- MnFe2CoNi8 (space group Pmm2), [010] axis strained uniaxially by +2.4%: PET-OMat-S (machine-learned potential) strain-induced change in total energy 3.261 meV per atom, uniaxial stress (+ tensile, − compressive) 4.020 GPa
- ordered InSb0.25P0.75 (space group P-43m), (001) plane strained biaxially by +2.4%, remaining dimensions unchanged: LDA strain-induced change in total energy 12.38 meV per atom, mean biaxial stress (tension positive) 2.960 GPa
- Sn4C3Ge (space group P3m1), (11-20) plane strained biaxially by +1.5%, remaining dimensions unchanged: PET-MAD-S 1.6 (machine-learned potential) strain-induced change in total energy 6.061 meV per atom, mean biaxial stress (tension positive) 3.360 GPa
- AlCu (space group R-3m), (0001) plane strained biaxially by -3%, remaining dimensions unchanged: PBEsol (remark: doubtful) strain-induced change in total energy 23.13 meV per atom
- Mg2ZnO3 (space group P-3m1), +2% (0001) biaxial strain: rigid-ion Morse (force field) strain-induced change in total energy 7.999 meV per atom, mean biaxial stress (tension positive) 6.623 GPa
- CuPt-type In0.5Al0.5P, -1.5% (0001) biaxial strain: PET-OMAD-S (machine-learned potential) strain-induced change in total energy 4.805 meV per atom, mean biaxial stress (tension positive) -2.304 GPa
- LaTaN2O (space group Fmmm), +1% uniaxial strain along [010]: PBEsol strain-induced change in total energy 1.195 meV per atom, uniaxial stress (+ tensile, − compressive) 3.103 GPa
- WZ aluminium arsenide, under +1.5% shear between [0001] and [11-20]: GFN1-xTB (tight binding) strain-induced change in total energy 0.339 meV per atom, shear stress 0.334 GPa